Task: estimate the r²SCAN, against HSE06's band edges result for a zinc antisite on the gallium site in monoclinic SnGa2ZnN4 (No. 7).
Answer: defect acceptor level above the valence band edge 0.22 eV and deepest defect level measured from the nearest band edge 0.22 eV

Task: estimate the r²SCANh result for Sr23CuW7ReO48 (P-1).
Answer: theoretical band gap E_g 1.36 eV

Q: What does r²SCAN give for a (102)-oriented surface of tetragonal Re4V3Nb (No. 139)?
A: The WF is 3.98 eV.

Q: What does optB88-vdW give for CaAl2Te4 (R-3m)?
A: The theoretical smallest direct gap is 0.21 eV.

Q: What does r²SCAN give for tetragonal Ni8Tb3KAs8 (No. 123)?
A: The shear modulus G is 37 GPa and the Young's modulus (Y) is 95 GPa.

Q: What does r²SCAN+rVV10 give for the (010) surface of Ge4TeSe3 (Pmn21)?
A: The surface formation energy is 0.35 J/m².

Task: estimate the r²SCAN result for the (110) surface of KU2S2F4 (I4/mmm).
Answer: surface formation energy 0.43 J/m²

Q: What does HSE06+D3 give for Cd4(NO3)F7 (C2/m)?
A: The average volume per atom is 12.8 Å3/atom.